DFT results

| Crystal | Space group | Method | Result | measured |
|---|---|---|---|---|
| Nb3CuAl3Si2 | P-62m | r²SCAN | quadrupole coupling size (Cu) 21.9 MHz; highest NQR line (Cu) 11.0 MHz; field gradient Vzz (Al) -0.84 ×10²¹ V/m²; field gradient's asymmetry (Al) 0.04; quadrupole coupling size (Al) 2.97 MHz; highest NQR line (Al) 0.890 MHz | - |
| As2 Mn1 Ni1 | Pmn2₁ | r²SCAN | field gradient Vzz (Mn) 2.58 ×10²¹ V/m²; field gradient's asymmetry (Mn) 0.86; quadrupole coupling size (Mn) 20.6 MHz; highest NQR line (Mn) 5.56 MHz; field gradient Vzz (Ni) -1.56 ×10²¹ V/m²; field gradient's asymmetry (Ni) 0.17 | - |
| AcCoTcO6 | P312 | r²SCAN+U | energy above hull 55 meV/atom; density 6.73 g/cm³; formation energy with spin-orbit coupling -2.152 eV/atom | - |
| Au1 Mg5 Zn4 | P4/mmm | r²SCAN | wavelength (dip in reflectance) 470 nm; reflectance (dip in reflectance) 78 % | - |
| Cu1 O9 Sr3 Ta2 | C2/m | HSE | calculated least direct gap 3.93 eV; calculated band gap with spin-orbit coupling 3.79 eV | - |
| O4 V2 Zn1 | P1 | r²SCAN+U | electron density of states mass 5.4 m_e; effective density of conduction states at 300 K 3.1e+20 per cm³; distance to the next conduction band of its spin 0.07 eV; distance to the conduction bottom of the other spin 0.07 eV; hole mass 12 m_e; hole density of states mass 5.1 m_e | - |
| Au4 Ge1 In2 | P1̄ | r²SCAN | plasma frequency 4.67 eV; rms Fermi velocity 7.29 ×10⁵ m/s; resistivity times mean free path 17.4 ×10⁻¹⁶ Ω m²; lowest plasma frequency 4.50 eV; highest plasma frequency 4.84 eV; resistivity times mean free path along best axis 16.6 ×10⁻¹⁶ Ω m² | - |
| Co4 Ga1 Sc5 | P4/mmm | r²SCAN | elastic constant (C11) 184 GPa; elastic constant (C12) 50.1 GPa; elastic constant (C13) 56.3 GPa; elastic constant (C33) 164 GPa; elastic constant (C44) 63.8 GPa; elastic constant (C66) 66.6 GPa | - |
| Ga1 La4 Si3 | Pmm2 | r²SCAN | mean Bader charge (La) 1.22 e; mean Bader charge (Ga) -1.04 e; mean Bader charge (Si) -1.28 e | - |
| Br6 In1 Sn1 Y1 | P312 | HSE | calculated band gap 3.44 eV | - |
| Co1 Ge2 La3 | Pnma | r²SCAN | mean Bader charge (La) 1.28 e; mean Bader charge (Co) -0.67 e; mean Bader charge (Ge) -1.59 e | - |
| Cr1 Fe1 Ru2 | P4/mmm | r²SCAN | reflectance (450 nm) 68 %; reflectance (550 nm) 65 %; reflectance (633 nm) 64 %; reflectance (650 nm) 64 % | - |
| Be1 Os4 Ti5 | P4/mmm | r²SCAN | colour CIELAB (L*) 80; colour CIELAB (a*) 0.00; colour CIELAB (b*) -3; colour CIELAB (C*) 3 | - |
| YNi6Si6 | P-4b2 | r²SCAN | shear modulus 87.8 GPa; Young's modulus 227 GPa; Poisson ratio 0.29; density 6.20 g/cm³; hydrostatic bulk modulus 183 GPa; universal anisotropy index 0.01 | - |
| S3 Ti2 | P2₁/m | r²SCAN | permittivity at 633 nm (ε1) 5.8; permittivity at 633 nm (ε2) 6.6 | - |
| Ag1 Ni4 Pt5 | P4/mmm | r²SCAN | mean Bader basin volume (Ni) 9.8 Å³; mean Bader basin volume (Pt) 16.7 Å³; mean Bader basin volume (Ag) 14.7 Å³ | - |
| As3 Bi1 S2 Y6 | C2/m | r²SCAN | interband ε2 (3 eV) 8.4; interband ε2 (5 eV) 8.4 | - |
| MnGeCl4 | C2/m | r²SCAN+U+rVV10 | hole mass (at 3° from the normal to the ab plane) 1.4 m_e; hole mass (along b) 2.0 m_e; hole mass (at 3° from a) 3.8 m_e | - |
| Li2MnSiO4 | Pnma | HSE | calculated band gap 4.87 eV | - |
| Th(TeO3)2 | P21/c | r²SCAN | energy above hull 0.0 meV/atom; cohesive energy 5.19 eV/atom; density 6.61 g/cm³; formation energy with spin-orbit coupling -2.123 eV/atom | Th(TeO3)2 (cubic): density 5.95 g/cm³ (X-ray density, powder X-ray diffraction) |
| Co1 K1 Na1 O3 | C2/c | r²SCAN+U | energy of formation -1.42 eV per atom | - |
| Pt2 V1 Zn1 | I4/mmm | r²SCAN | net moment 0.00 μB per atom | - |
| Ca2AgFeO3Se | P4/nmm | r²SCAN shifted to the HSE06 gap | refractive index at long wavelengths 2.43; electronic permittivity 5.89; refractive index at 589 nm 2.65; birefringence at long wavelengths 0.057; birefringence at 589 nm 0.008; onset of direct absorption at 1 per μm 2.44 eV | - |
| Al2 Ni1 Pt8 | C2/m | r²SCAN | elastic constant (C46) -1.0 GPa | - |
| Ir2 Ru1 W3 | P4/mmm | r²SCAN | reflectance (450 nm) 62 %; reflectance (550 nm) 57 %; reflectance (633 nm) 56 %; reflectance (650 nm) 57 % | - |
| Cu1 La6 Sn2 | P6̄2m | r²SCAN | nearest neighbours (La–Cu) 2.96 Å; nearest neighbours (La–Sn) 3.40 Å | - |
| Al1 Mn3 Ti2 | P6₃/mmc | r²SCAN | states at the Fermi level 0.78 per eV per atom | - |
| Ba1 Br8 Ga2 | P2/c | r²SCAN+rVV10 | energy above hull 0.0 meV/atom; cohesive energy 3.22 eV/atom; density 3.98 g/cm³ | - |
| Co5 Ti1 Y4 | P4/mmm | r²SCAN | electrons per atom (filled shells, Y 4d) 2.3; band centre from the Fermi level (filled shells, Y 4d) -1.78 eV; electrons per atom (filled shells, Ti 3d) 2.9; band centre from the Fermi level (filled shells, Ti 3d) -1.80 eV; electrons per atom (filled shells, Co 3d) 7.8; band centre from the Fermi level (filled shells, Co 3d) -1.74 eV | - |
| C1 Co2 Mn1 Sc1 | P4/mmm | r²SCAN | log moment slope with log volume 2.37; hydrostatic bulk modulus 131 GPa | - |
| LiTlPuBr6 | P-31c | r²SCAN+rVV10 | energy of formation -1.47 eV per atom | - |
| Fe5 V3 | Cmmm | r²SCAN | states at the Fermi level per eV per atom of its element (V 3d) 0.65; states at the Fermi level per eV per atom of its element (Fe 3d) 0.43 | - |